DFT results

Task: estimate the HISS result for the (010) surface of CoPS (space group P21/c) (13.4 Å film).
Answer: ionization energy 5.5 eV

Task: estimate the DFT (r2SCAN) result for the (100) stannite-type HgCu₂SiTe₄ surface (15.2 Å film).
Answer: ionization energy 4.9 eV

Task: estimate the DFT (LDA) result for the (112̄0) hexagonal Zr₂N₂Te surface (space group P6₃/mmc) (7.3 Å film).
Answer: ionization energy 5.2 eV

Task: estimate the DFT-PBEsol result for the (010) surface of K2CuNbSe4 (space group Fddd) (6.7 Å film).
Answer: ionization energy 4.5 eV

Q: What does hybrid DFT (HSE06) give for the (10-10) surface of Na3Ba3AsSb2 (space group P-62m) (21.6 Å film)?
A: The ionization energy is 3.1 eV.

Task: estimate the hybrid DFT (HSE06) result for the (101) tetragonal Ti₆CBi₂ surface (space group I4/mmm) (4.8 Å film).
Answer: ionization energy 4.2 eV

Task: estimate the HSEsol result for a free-standing 2D crystal of ScSbSe₂Te (remark: doubtful).
Answer: ionization energy 5.2 eV

Task: estimate the MGGAC result for the (100) surface of Ga5PSb4 (space group Imm2) (8.5 Å film).
Answer: ionization energy 5.3 eV

Q: What does HSE12s give for a free-standing 2D crystal of orthorhombic SnZrS₄ (space group Pmn2₁) (2 layers)?
A: The ionization energy is 7.4 eV.

Task: estimate the DFT (r2SCAN) result for the (11-20) surface of Y2SSeH2 (space group P-3m1) (7.5 Å film).
Answer: ionization energy 5.3 eV

Q: What does DFT (r2SCAN) give for the (11-20) surface of NaAg2TlSe2 (space group P-3m1) (11.1 Å film)?
A: The ionization energy is 4.8 eV.

Task: estimate the DFT (r2SCAN) result for the (001) cubic CoPTe surface (space group P2₁3) (5.8 Å film).
Answer: ionization energy 4.9 eV

Task: estimate the DFT (LDA) result for a (110)-cut slab of ScRbCs₂F₆ (about 13 Å thick (on the ordered crystal's own axes), with Cl for the outermost F).
Answer: ionization energy 6.0 eV

Q: What does hybrid DFT (HSE06) give for the (001) monoclinic BiIrO₄ surface (space group P2₁/c) (3.7 Å film)?
A: The ionization energy is 6.2 eV.

Task: estimate the DFT (r2SCAN) result for the (112̄0) trigonal GaIrSrO₆ surface (space group P312) (5.1 Å film).
Answer: ionization energy 6.3 eV

Q: What does MGGAC give for a (10-10) film of Rb2NaRhBr6 (about 13 Å thick (on the ordered crystal's own axes), with Cs for the outermost Rb)?
A: The ionization energy is 5.9 eV.

Q: What does HISS give for the (010) monoclinic Ga₂In₂P₃As surface (space group Cm) (10.1 Å film)?
A: The ionization energy is 5.9 eV.

Task: estimate the DFT (r2SCAN) result for a (110)-cut slab of CuK₂O₂ (about 11 Å thick (on the ordered crystal's own axes), with Ni for the outermost Cu).
Answer: ionization energy 4.0 eV

Q: What does hybrid DFT (HSE06) give for the (112̄0) hexagonal BiBaLi surface (space group P6₃/mmc) (5.0 Å film)?
A: The ionization energy is 3.0 eV.

Q: What does r²SCAN+rVV10 give for the (110) tetragonal CdMg₂N₂ surface (space group I4/mmm) (8.8 Å film)?
A: The ionization energy is 4.3 eV.

Task: estimate the DFT-PBEsol result for the (100) tetragonal VZn₂AcN₄ surface (space group I4̄2m) (5.3 Å film).
Answer: ionization energy 4.8 eV

Q: What does DFT (r2SCAN) give for the (001) tetragonal CuMgP surface (space group P4/nmm) (6.1 Å film)?
A: The ionization energy is 3.1 eV.

Task: estimate the hybrid DFT (HSE06) result for the (112̄0) rhombohedral TlAcSe₂ surface (space group R3̄m) (6.8 Å film).
Answer: ionization energy 4.2 eV

Q: What does DFT (LDA) give for the (100) tetragonal TlHF₂ surface (space group I4/mcm) (11.7 Å film)?
A: The ionization energy is 7.4 eV.